DFT results

[r2SCAN] LuNiIn2 [No. 63], +2.4% (001) biaxial strain: lattice constant a = 4.343 Å, lattice constant b = 10.50 Å, lattice constant c = 7.128 Å, density = 9.467 g/cm³, mean distance to the nearest neighbour = 2.694 Å, shortest distance from In to its first shell of neighbours = 2.630 Å
[r²SCAN+rVV10] Ti2ZrSe5Te [No. 156], +1.5% (0001) biaxial strain: lattice constant a = 3.729 Å, lattice constant c = 18.52 Å, density = 5.281 g/cm³, mean distance to the nearest neighbour = 2.636 Å, shortest distance from Se to its first shell of neighbours = 2.546 Å, longest distance from Se to its first shell of neighbours = 2.683 Å
[PBEsol] CoMnS3 [P21/m]: lattice constant a = 5.830 Å, lattice constant b = 3.262 Å, lattice constant c = 7.789 Å, density = 4.854 g/cm³, mean distance to the nearest neighbour = 2.224 Å, β of the conventional cell = 104.1 °
[r2SCAN] SrPd4O8 [No. 166], -3% (0001) biaxial strain: lattice constant a = 6.015 Å, lattice constant c = 18.25 Å, density = 5.588 g/cm³, mean distance to the nearest neighbour = 2.068 Å, shortest distance from Pd to its first shell of neighbours = 2.014 Å, longest distance from Pd to its first shell of neighbours = 2.121 Å